Computed values

formula & symmetry & system & theory & formation energy per atom [eV atom⁻¹] & measured \\
\hline
FeGa2Sn & P4/mmm, tetragonal & - & r2SCAN meta-GGA & 0.00 & - \\
CaPtOF2 & Ama2, orthorhombic & - & r2SCAN meta-GGA & -2.44 & - \\
Li2Cu2O3 & C2, monoclinic & - & r2SCAN+U & -1.34 & - \\
AgGeBr3 & P1, triclinic & - & r2SCAN+rVV10 & -0.49 & - \\
PrScCdH7 & C2/m, monoclinic & spin-restricted & r2SCAN+rVV10 & -0.41 & - \\
BaCuGaP2 & P21/c, monoclinic & - & r2SCAN meta-GGA & -0.75 & - \\
In2SiO3 & Cmc21 & - & r2SCAN meta-GGA & -1.89 & - \\
ScIrS3 & P-1 & - & r2SCAN+rVV10 & -1.32 & - \\
NbMoMn4InSn & P4/mmm, tetragonal & - & r2SCAN meta-GGA & -0.02 & - \\
ZrTi2Ni3As & P4/nmm, tetragonal & - & r2SCAN meta-GGA & -0.57 & - \\
CaRhGa2 & Cmcm, orthorhombic & - & r2SCAN meta-GGA & -0.69 & - \\
Heusler Pd2TiSn & - & - & DFT (PBEsol) & -0.64 & - \\
Nb2O3 (niobium(III) oxide) & C2/c, monoclinic & - & r2SCAN meta-GGA & -2.43 & - \\
Nb3Pd4C3 & P21/m, monoclinic & - & r2SCAN meta-GGA & -0.23 & - \\
CoAl3 & C2/m, monoclinic & - & r2SCAN meta-GGA & -0.36 & CoAl3 (phase not stated): formation enthalpy -36.4 kcal/mol (298 K) \\
Ac2Cu2O5 & Pbam, orthorhombic & - & r2SCAN+U & -2.45 & - \\
YFeGe & P4/nmm, tetragonal & - & r2SCAN meta-GGA & -0.56 & - \\
ScMg2Si2 & C2/m, monoclinic & - & r2SCAN meta-GGA & -0.23 & - \\
SrTeF6 & Pna21, orthorhombic & - & r2SCAN meta-GGA & -2.99 & - \\
CuSn3As5 & C2/c, monoclinic & - & r2SCAN+rVV10 & -0.03 & - \\
LiScCo2Pd2Sn2 & P4mm & - & r2SCAN meta-GGA & -0.46 & - \\
GeO2 (germanium dioxide) & C2/m, monoclinic & - & r2SCAN meta-GGA & -1.71 & GeO2 (phase not stated): formation enthalpy -138.7 kcal/mol (crystalline) \\
LaVMn2 & R-3m, rhombohedral & - & r2SCAN meta-GGA & 0.05 & - \\
MnScThO5 & P-1, triclinic & - & r2SCAN+U & -3.40 & - \\